crystal  symmetry  case  theory  remark  result
SnSiO4  Cmmm  ε_biax = +3% in the (010) plane  OFR2  -  ΔE vs. the undeformed cell 37.22 meV atom⁻¹; direction-averaged in-plane stress σip (positive for tension) 18.74 GPa
PtIr  R-3m  -  TM  -  density of states within about 0.2 eV of the Fermi energy 1.306 states/eV per atom; average Fermi velocity 4.895 10⁵ m/s
GaRuMg  I4mm  -  RPA@r2SCAN  doubtful: it includes the strain energy of another functional's geometry  ΔEf -0.23 eV atom⁻¹
NbBiBa2O6  R-3  -  MS1  -  cell volume per atom 15.9 Å³/atom